Simulation summary

| formula | space group | case | theory | remark | result |
|---|---|---|---|---|---|
| KTl6In7S14 | R-3 | temperature: 300 | r2SCAN | - | lattice thermal conductivity in its best direction at 300 K by the Boltzmann equation in r2SCAN 0.97 W/(m K); mean lattice thermal conductivity with one isotope of each element at 300 K by the Boltzmann equation in r2SCAN 0.85 W/(m K); share of the heat-carrying phonons' scattering that is by four-phonon collisions at 300 K by the Boltzmann equation in r2SCAN 18.2 %; free path beyond which half of the heat is carried at 300 K by the Boltzmann equation in r2SCAN 2.6 nm; lattice thermal conductivity along a at 300 K by the Boltzmann equation in r2SCAN 0.97 W/(m K); lattice thermal conductivity along b at 300 K by the Boltzmann equation in r2SCAN 0.97 W/(m K) |
| BaSnGeSbAs | R3m | - | r2SCAN | - | lattice thermal conductivity in its best direction at 300 K by the Boltzmann equation in r2SCAN 2.60 W/(m K) |
| Ag2CdSnTe4 | I-4 | temperature: 300 | r2SCAN | - | lattice thermal conductivity in its best direction at 300 K by the Boltzmann equation in r2SCAN 1.49 W/(m K); mean lattice thermal conductivity with one isotope of each element at 300 K by the Boltzmann equation in r2SCAN 1.44 W/(m K); share of the heat-carrying phonons' scattering that is by four-phonon collisions at 300 K by the Boltzmann equation in r2SCAN 28.8 %; free path beyond which half of the heat is carried at 300 K by the Boltzmann equation in r2SCAN 104.9 nm; lattice thermal conductivity along a at 300 K by the Boltzmann equation in r2SCAN 1.42 W/(m K); lattice thermal conductivity along b at 300 K by the Boltzmann equation in r2SCAN 1.42 W/(m K) |
| Zn3WN4 | P-43m | temperature: 300 | r2SCAN | - | lattice thermal conductivity in its best direction at 300 K by the Boltzmann equation in r2SCAN 41.97 W/(m K); mean lattice thermal conductivity with one isotope of each element at 300 K by the Boltzmann equation in r2SCAN 48.42 W/(m K); share of the heat-carrying phonons' scattering that is by four-phonon collisions at 300 K by the Boltzmann equation in r2SCAN 8.4 %; free path beyond which half of the heat is carried at 300 K by the Boltzmann equation in r2SCAN 157.8 nm; lattice thermal conductivity along a at 300 K by the Boltzmann equation in r2SCAN 41.97 W/(m K); lattice thermal conductivity along b at 300 K by the Boltzmann equation in r2SCAN 41.97 W/(m K) |
| AgCuAl2Te4 | I-4 | - | r²SCAN+rVV10 | - | lattice thermal conductivity in its best direction at 300 K by the Boltzmann equation in r2SCAN 4.18 W/(m K) |
| TlAgMn3Te4 | Ima2 | temperature: 300 | r²SCAN+rVV10 | without scattering by spins | lattice thermal conductivity in its best direction at 300 K by the Boltzmann equation in r2SCAN 0.38 W/(m K); mean lattice thermal conductivity with one isotope of each element at 300 K by the Boltzmann equation in r2SCAN 0.30 W/(m K); lattice thermal conductivity along a at 300 K by the Boltzmann equation in r2SCAN 0.18 W/(m K); lattice thermal conductivity along b at 300 K by the Boltzmann equation in r2SCAN 0.34 W/(m K); lattice thermal conductivity along c at 300 K by the Boltzmann equation in r2SCAN 0.38 W/(m K) |
| 3C-SiC | F-43m | - | r2SCAN | - | lattice thermal conductivity in its best direction at 300 K by the Boltzmann equation in r2SCAN 491.53 W/(m K); rise in the lattice thermal conductivity in r2SCAN at 300 K with one isotope of each element 16.3 % |
| Be2PN3 | Cmc2_1 | temperature: 300 | r²SCAN+rVV10 | - | lattice thermal conductivity in its best direction at 300 K by the Boltzmann equation in r2SCAN 144.86 W/(m K); mean lattice thermal conductivity with one isotope of each element at 300 K by the Boltzmann equation in r2SCAN 122.57 W/(m K); share of the heat-carrying phonons' scattering that is by four-phonon collisions at 300 K by the Boltzmann equation in r2SCAN 2.7 %; free path beyond which half of the heat is carried at 300 K by the Boltzmann equation in r2SCAN 142.9 nm; lattice thermal conductivity along a at 300 K by the Boltzmann equation in r2SCAN 102.29 W/(m K); lattice thermal conductivity along b at 300 K by the Boltzmann equation in r2SCAN 119.88 W/(m K) |